La₃Pt₂CuIn₃ (P6̄2m) by PBEsol + SOC => T_c (μ* = 0.10) 0.24 K, T_c (μ* = 0.16) 0.00 K
LaSbTe (P4/nmm) by PBEsol + SOC => T_c (μ* = 0.10) 0.35 K, T_c (μ* = 0.16) 0.00 K
BaAg₂Ge₂ (I4/mmm) by DFT (r2SCAN) => T_c (μ* = 0.10) 0.43 K, T_c (μ* = 0.16) 0.00 K
Ba₃Al₂Ge₂ (Immm) by DFT (r2SCAN) => T_c (μ* = 0.10) 0.23 K, T_c (μ* = 0.16) 0.00 K